Computed values

Crystal  Case  Method  Remark  Result
single adatom of W on Ta(110) with one quarter of its top-layer sites taken by Cu  -  r2SCAN+rVV10  the added element's arrangement is assumed  distance to the closest Ta atom at the transition state for the easiest surface hop 2.40 angstrom; zTS − z_top(clean) for the lowest-barrier hop 1.78 angstrom; atoms-in-molecules (AIM) charge at the saddle point of the minimum-barrier hop -0.50 e; adatom local spin magnetic moment, magnitude, by Hirshfeld analysis at the saddle of the minimum-barrier hop 0.78 Bohr magnetons
alpha-GaN  Fe on the Ga site neighboring S on the N site, charge +1, spin 5/2, about C3v symmetry, nucleus: Fe with 3 N at 1.93 Å and 1 S at 2.29 Å, part of the defect and with the most spin  r2SCAN on HSE06 geometries  transition-metal guests' couplings missed their lab check; the orbital term is left out, and may be large  isotropic ⁵⁷Fe hyperfine coupling constant A_iso -3.74 MHz; iron-57 axial hyperfine constant (A∥ − A_iso)/2 -0.22 MHz